| compound | symmetry | system | theory | remark | result |
|---|---|---|---|---|---|
| anatase-phase TiO₂ with 2 Sc substituted for Ti and 2 Li inserted interstitially in a cell of 8 formula units | - | lowest-energy configuration found, relaxed to zero stress, space group P-1, parent anatase axes with a ≤ b | r2SCAN+rVV10 | this method missed its lab check; functionals give different space groups | wavenumber of the soft transverse optical phonon polarised along a 82 cm^-1; soft-mode frequency along the b axis 96 cm^-1; soft-mode frequency ωs in the c direction 351 cm^-1; soft-mode fraction of the ionic dielectric constant along a 0.14; ratio of the soft-mode dielectric strength to the ionic permittivity along b 0.80; soft-mode fraction of the ionic dielectric tensor component ε_ion,cc 0.22 |
| amorphous SiO₂ with a free OH density of 1.4 nm⁻² | - | etch step (*O)3SiF + HF(g) → (*O)2SiF2 + *OH (HF breaking the Si-O back bond), at the Si atom initially bonded to one F (1.58 Å) and three O (1.62, 1.64, 1.66 Å), 1.66 Å bond cleaved, 1.45 nm² surface cell | rev-vdW-DF2//r2SCAN+rVV10 | r2SCAN+rVV10 missed its lab check on barriers; one patch of a glass that a learned potential made; one site of one small amorphous model; the surface is metastable, as it has a lower form | reaction barrier measured from the adsorbed initial state 0.77 eV; ΔETS vs. isolated reactants 0.37 eV; Ea (reverse) 1.99 eV |
| bcc W(110) / one sheet of 2H-TaS2 / bcc W(110) junction | - | listed from the bottom up, matched at 11:8:11 surface cells, strained by up to 2%, each crystal's close-packed rows turned from the last one's by 11° then 11°, taking the sheet's zigzag rows | rev-vdW-DF2 | the same calculation in r2SCAN missed its lab check; an idealized interface | work of adhesion (between the 2H-TaS2 and the upper W) 1.82 J/m² |
| gas-phase reaction Rh(EtCp)(cod) + H2 → RhH(cod) + EtCpH | - | cod: 1,5-cyclooctadiene | PBE0-D3(BJ) | not checked against measurements | reaction enthalpy change, ΔH_rxn (298 K) 205.5 kJ/mol; reaction entropy at 298 K and 1 bar 84 J/(mol K) |
| TiAl₃ (001) | I4/mmm, no. 139 | outer planes as cut: Al2/AlTi/Al2/AlTi at depths of 0.0/2.2/4.3/6.5 Å, axes: 3.8 × 3.8 × 8.6 Å | rev-vdW-DF2 | not checked against measurements | E_surf (at mid-range chemical potentials) 1.50 J m⁻²; E_surf (Al-poor limit) 1.66 J m⁻²; E_surf (Al-rich limit) 1.34 J m⁻² |
| polar orthorhombic (Pca21) Hf0.5Zr0.5O2 with Ti on 6.25% of the cation sites | - | (001) film at 0% biaxial strain, one quasi-random Hf15Zr15Ti2O64 cell, single domain, axis 1 the long one and 3 along the polarization as counted from fluorite | LDA | not checked against measurements | elastic tensor component C11 398 GPa; elastic tensor component C22 401 GPa; elastic tensor component C33 384 GPa; elastic tensor component C23 132 GPa; elastic tensor component C13 121 GPa; elastic tensor component C12 159 GPa |
| Al₂O₃ | - | primary O recoil, corundum-type, single 35.7 eV recoil event in a cell of 190 atoms at 0 K, primary knock-on atom bonded to 4 Al, launched ~3° from directly away from one bonded neighbour and 45° from directly towards another, 60° from [0001], aimed to miss the O atom 4.5 Å ahead by 1.0 Å | r2SCAN molecular dynamics | - | kinetic energy of the primary knock-on atom at 314.44 fs 0.02 eV |
| otherwise clean Si(001)-2×1 with one Ge atom in the nearest like top site not bonded to the site | - | reaction GeH3* → GeH2* + H* (decomposition of an adsorbed fragment; the group's H moves to a surface Si atom that is three or more bonds from its site, and its Ge atom bonds to a surface Ge atom that is two bonds from its site) at the two atoms of one dimer (Si-GeH3 and Si-H), A = 2.36 nm² per surface cell | RPBE//r2SCAN+rVV10 | r2SCAN+rVV10 missed its lab check on barriers; a bare dimer is flat rather than buckled in some state; a lower path may exist; a spin crossing wasn't calculated; a structure isn't fully relaxed | barrier height 0.86 eV; energy barrier of the reverse step 1.01 eV |
| adsorbed-state conversion of Ti(NH₃)F₃ into Ti(NH₂)(HF)F₂ on (100)-oriented TiN with nitrogen/titanium surface termination | - | - | RPBE//rev-vdW-DF2 | no saddle, and the path may rise further | proposed-path barrier height above the adsorbed initial state 1.49 eV |
| polar Pca2_1 Hf₀.₅Zr₀.₅O₂(001) slab between two RuAl(110) electrodes held at the same potential | - | 8 cation planes thick, ordered alloy, CsCl-type RuAl strained to fit the film, abrupt single-domain model, polarization counted from cubic fluorite, polarized from bottom to top, with one O vacancy in the outermost layer at the top interface, one per 79 Å², neutral cell, planes counted from the interface that the polarization points away from | r2SCAN+rVV10 | not checked against measurements | defect-induced band shift in cation layer 7 with respect to the Fermi level -0.07 eV; defect-induced band shift in cation layer 8 with respect to the Fermi level 0.04 eV |
| hexagonal La₂O₃ | - | La monovacancy (V(La)), charge 0, spin 1/2, about C1 symmetry, nucleus: La with 7 O at 2.28 to 2.81 Å, 4.03 Å from the atom with the most spin | HSE06 | a lower, rearranged state exists; the state is in doubt; the isotropic part lacks core polarization | lanthanum-139 principal hyperfine constant closest to zero -2.40 MHz; lanthanum-139 principal hyperfine constant A2 (second largest in magnitude) -3.77 MHz; largest-magnitude principal value of the HFC tensor A(¹³⁹La) -4.33 MHz |
| amorphous ternary oxide containing indium and gallium in a mole ratio of 1 to 2 | - | O atom (bonded to 2 Ga; to 1 In and 2 Ga without the defect; 3.16 Å from the defect) at an O vacancy holding two H (charge 0; as two H on metals; the missing O was bonded to 1 In and 2 Ga; nearest metals Ga at 1.9 Å, In at 2.4 Å, In at 3.1 Å, Ga at 3.3 Å and Ga at 3.4 Å) | r2SCAN | not checked against measurements; a learned potential made the glass; includes a lasting rearrangement of the glass; with the core hole its sign may differ | initial-state O 1s core-level binding energy shift relative to the O average in the defect-free film -0.52 eV; O 1s binding energy shift without final-state effects, relative to the same atom in the absence of the defect -0.33 eV |
| RuAl | Pm-3m | Au migration by the vacancy mechanism, on Ru's site, paired with a vacancy of Ru | optB86b-vdW on r2SCAN geometries | the same calculation in r2SCAN missed its lab check; an upper bound | activation energy of diffusion at a fixed vacancy concentration 2.17 eV |
| one extra H2O molecule (intact or dissociated into two OH groups) in low-density a-InGaZnO₄ (5.53 g/cm³) | - | - | HSE06 | a learned potential made the glass; not checked against measurements, and a related check on crystals missed | standard deviation over sites beside voids of the energy as two hydroxyls less that as the whole molecule 0.27 eV |
| gaseous dichlorodimethylsilane (SiMe2Cl2) | - | Cl atom (bonded to Si; one of 2 alike), single molecule in vacuum | RPBE ΔSCF on r2SCAN+rVV10 geometries | - | Cl 2p3/2 photoelectron peak position on a vacuum-referenced binding-energy scale calibrated with one experimental line 205.74 eV; Cl 2p3/2 binding energy shift relative to Cl bonded to H in gas-phase HCl -1.65 eV |
| surface reaction CCHCHCHO(ads) + O(ads) → CCHCHCO(ads) + OH(ads) on W(110) | - | - | r2SCAN+rVV10//rev-vdW-DF2 | not checked against measurements | reaction energy for separately adsorbed reactants and products 0.57 eV |